DFT results

Crystal & Symmetry & System & Functional & Remark & Result \\
\hline
tetragonal Co$_{4}$Fe$_{2}$CGe$_{2}$(101) surface & I4/mmm, #139 & 16.5 Å slab & PBEsol & - & net spin moment 0.20 μB/atom \\
monoclinic SnTiS$_{3}$Se & Cm, #8 & isolated sheet, 1 layer thick & r2SCAN+D3(BJ) & doubtful & VBM depth below vacuum 6.43 eV \\
tetragonal Zn$_{2}$Pt$_{3}$(110) surface & P4/mmm, #123 & 6.0 Å slab & LDA & doubtful: it includes the strain energy of another functional's geometry & γ$_{surf}$ 2.40 J m-2 \\
monoclinic LuSi & P2$_{1}$/m, #11 & - & r2SCAN+SOC & - & atomic volume 19.8 A^3/atom \\
tetragonal SnAu$_{4}$Y & P4/mmm, #123 & neutral yttrium vacancy defect, 24 atoms per supercell, pure elements as reference & PET-OMat-S (machine-learned potential) & - & E$_{f}$ 3.58 eV \\
Cs4Mg2SnSi & Amm2 & - & HSE06 & - & atomic volume 45.5 A^3/atom \\
orthorhombic PdMg$_{2}$Sr & Cmcm, #63 & - & v2-sregTM & - & density of states within about 0.4 eV of the Fermi energy 0.556 states/eV per atom \\
tetragonal PtCo$_{8}$ & I4/mmm, #139 & - & PBEsol & - & density of states within about 0.4 eV of the Fermi energy 1.098 states/eV per atom; spin polarization P close to the Fermi level -58.10 %; maximum local spin moment 1.731 μB \\
tetragonal CoMn$_{2}$Cr & P4/mmm, #123 & neutral manganese on the chromium site, 32 atoms per supercell, pure elements as reference & MACE-MPA-0 (machine-learned potential) & - & E$_{f}$ -0.01 eV \\
hexagonal Bi$_{2}$GaZr$_{6}$ & P$\bar{6}$2m, #189 & - & rev-vdW-DF2 & doubtful: it includes the strain energy of another functional's geometry & formation enthalpy -0.41 eV/atom \\
rhombohedral Ni$_{2}$SrAs$_{2}$O$_{8}$ & R$\bar{3}$, #148 & neutral nickel vacancy defect, 52-atom host supercell & DD-RSH-CAM & - & calculated largest energy gap near the Fermi level 4.821 eV; calculated gap between the highest occupied and lowest unoccupied levels 0.798 eV; M$_{tot}$ per cell 12 μB; maximum local spin moment 1.842 μB \\
tetragonal GaZn$_{3}$Ca(100) surface & I4mm, #107 & 4.2 Å slab & WC & - & density of states within about 0.2 eV of the Fermi energy 0.577 states/eV per atom \\
trigonal Ga$_{3}$ZnY$_{3}$Ge$_{2}$ & P31m, #157 & neutral germanium vacancy defect, 27 atoms per supercell, pure elements as reference & HSE06 & doubtful: it includes the strain energy of another functional's geometry & E$_{f}$ 1.63 eV \\
monoclinic Ga$_{3}$SiCN$_{3}$ & Pm, #6 & - & PET-OMat-S (machine-learned potential) & - & K$_{0}$ 175 GPa \\
MgLa3Al & Cmcm & (001) surface, 5.4 Å film & HSE12 & - & density of states within about 0.2 eV of the Fermi energy 0.672 states/eV per atom \\
orthorhombic Sn$_{2}$BaO$_{3}$ & Pnna, #52 & neutral native tin interstitial, 24-atom host supercell & HSE06 & - & calculated largest energy gap near the Fermi level 1.111 eV; calculated gap between the highest occupied and lowest unoccupied levels 1.111 eV \\